Computed values

Formula & Space group & Case & Theory & Remark & ¹⁰¹Ru nuclear quadrupole coupling constant e²qQ/h [MHz] \\
\hline
monoclinic HfO2 & P21/c & Ru on Hf's site, charge -3, spin 1/2, about C1 symmetry, nucleus: Ru with 4 O at 2.02 to 2.13 Å and 1 Hf at 2.67 Å, part of the defect and with the most spin & DD-PBE0 on HSE06 geometries & not checked against measurements; this charge is never the stable one & -164 \\
diamond cubic Si & Fd-3m & interstitial Ru, charge +1, spin 1/2, about D2d symmetry, nucleus: Ru with 10 Si at 2.44 to 2.77 Å, part of the defect and with the most spin & r2SCAN on HSE06 geometries & not checked against measurements & -61.4 \\